First-principles data

Calculations on As2 Bi1 Ga4 P1 (I-4) ((110) in-plane biaxial strain of +1.6%) with GFN1-xTB (tight binding) yield a strain-induced change in total energy of 4.021 meV per atom and a mean in-plane stress σ∥ (positive = tensile) of 1.496 GPa.
With DFT-r2SCAN, we obtain for galena (lead sulfide) (-0.5% strain applied along the [110] axis) a strain-induced change in total energy of 0.135 meV per atom and a uniaxial stress σ (positive in tension) of -0.326 GPa.
With PET-OMAD-S+D3(BJ) (machine-learned potential), we obtain for rutile tin dioxide ((100) in-plane biaxial strain of +1%) a strain-induced change in total energy of 1.704 meV per atom and a mean in-plane stress σ∥ (positive = tensile) of 2.412 GPa.
With DFT-PBEsol, we obtain for Cd1 Mg1 S1 Se1 (Pmm2) ((010) in-plane biaxial strain of +1.6%) a strain-induced change in total energy of 3.119 meV per atom and a mean in-plane stress σ∥ (positive = tensile) of 1.331 GPa.
Calculations on intermetallic MgSc2Pd3 (P4/mmm) (+2.4% strain applied along the [110] axis) with mBEEF yield a strain-induced change in total energy of 4.161 meV per atom and a uniaxial stress σ (positive in tension) of 3.209 GPa.
Calculations on barium yttrium copper selenide (BaYCuSe3) (Cmcm) ((001) in-plane biaxial strain of -2%) with DFT-r2SCAN yield a strain-induced change in total energy of 7.675 meV per atom and a mean in-plane stress σ∥ (positive = tensile) of -2.455 GPa.
Calculations on B3N2As (I-4m2) (-2.4% uniaxial strain along [001]) with PET-OMAD-S (machine-learned potential) yield a strain-induced change in total energy of 6.342 meV per atom and a uniaxial stress σ (positive in tension) of -9.714 GPa.
Calculations on SnHfSiGeO7 (P1) (-1.2% uniaxial strain along [001]) with PET-OMAD-S (machine-learned potential) yield a strain-induced change in total energy of 0.534 meV per atom and a uniaxial stress σ (positive in tension) of -1.102 GPa.
With DFT-r2SCAN, we obtain for delafossite AgAlO2 (R-3m) (-0.5% biaxial strain in the (0001) plane) a strain-induced change in total energy of 0.785 meV per atom and a mean in-plane stress σ∥ (positive = tensile) of -2.014 GPa.
Calculations on As1 Nb1 P1 Ta1 (Pmm2) ((001) in-plane biaxial strain of -2%) with SevenNet-l3i5 (machine-learned potential) yield a strain-induced change in total energy of 13.03 meV per atom and a mean in-plane stress σ∥ (positive = tensile) of -6.086 GPa.
With MS2, we obtain for Al2 In1 N1 P2 (I-4m2) (sheared by +2.25% between the [100] and [001] axes) a strain-induced change in total energy of 1.610 meV per atom and a σ_shear of 1.176 GPa.
Calculations on 3R-MoSe2 (R3m) (-1.2% biaxial strain in the (0001) plane) with DFT (LDA) yield a strain-induced change in total energy of 4.239 meV per atom and a mean in-plane stress σ∥ (positive = tensile) of -2.872 GPa.
Calculations on monoclinic arsenic triselenide ((010) in-plane biaxial strain of +1.5%) with r2SCAN+D3(BJ) yield a strain-induced change in total energy of 2.676 meV per atom and a mean in-plane stress σ∥ (positive = tensile) of 1.056 GPa.
With DFT-r2SCAN, we obtain for magnesium cadmium sulfide (MgCd2S3) (P-3m1) ((0001) in-plane biaxial strain of +1.5%) a strain-induced change in total energy of 4.005 meV per atom and a mean in-plane stress σ∥ (positive = tensile) of 2.160 GPa.
With PET-OMAD-S (machine-learned potential), we obtain for intermetallic Ti4GaSn (P-6m2) (-4.5% biaxial strain in (11-20), no Poisson relaxation) a strain-induced change in total energy of 62.82 meV per atom and a mean in-plane stress σ∥ (positive = tensile) of -15.45 GPa.
Calculations on gallium aluminum nitride (Ga3AlN4) (I-42m) ((001) in-plane biaxial strain of +1.2%) with GFN1-xTB (tight binding) yield a strain-induced change in total energy of 1.679 meV per atom and a mean in-plane stress σ∥ (positive = tensile) of 1.740 GPa.
Calculations on Ca1 Ge2 Se4 Sr1 (P2/m) ((001) in-plane biaxial strain of +2.4%) with optB88-vdW yield a strain-induced change in total energy of 7.176 meV per atom and a mean in-plane stress σ∥ (positive = tensile) of 1.805 GPa.
Calculations on Mg2 Se1 Te1 (P3m1) ((0001) in-plane biaxial strain of -1.5%) with DFT (LDA) yield a strain-induced change in total energy of 2.915 meV per atom and a mean in-plane stress σ∥ (positive = tensile) of -1.074 GPa.
With PET-OMAD-S (machine-learned potential), we obtain for intermetallic NiCu4 (I4/m) ((001) in-plane biaxial strain of -2.4%) a strain-induced change in total energy of 7.202 meV per atom and a mean in-plane stress σ∥ (positive = tensile) of -4.818 GPa.
Calculations on Al1 O6 Sb2 Sc1 (R3m) (sheared by +0.75% between the [1-100] and [0001] axes) with DFT-PBEsol yield a strain-induced change in total energy of 0.054 meV per atom and a σ_shear of 0.180 GPa.
With BEEF-vdW, we obtain for scandium aluminum nitride (ScAl2N3) (I-4m2) (-1% strain applied along the [001] axis) a strain-induced change in total energy of 0.549 meV per atom and a uniaxial stress σ (positive in tension) of -1.335 GPa.
With DFT-HSE06, we obtain for intermetallic La6Cu3Ni (Amm2) (uniaxial strain ∥ [010]: +1%, transverse dimensions constant) a strain-induced change in total energy of 0.547 meV per atom and a uniaxial stress σ (positive in tension) of 0.673 GPa.
With GFN1-xTB (tight binding), we obtain for As2 In4 P1 Sb1 (I-4) ((001) in-plane biaxial strain of +2%) a strain-induced change in total energy of 3.015 meV per atom and a mean in-plane stress σ∥ (positive = tensile) of 0.823 GPa.
With DFT-PBEsol, we obtain for intermetallic Cu10InSn (C2/m) ((010) in-plane biaxial strain of -2.4%) a strain-induced change in total energy of 8.683 meV per atom and a mean in-plane stress σ∥ (positive = tensile) of -4.476 GPa.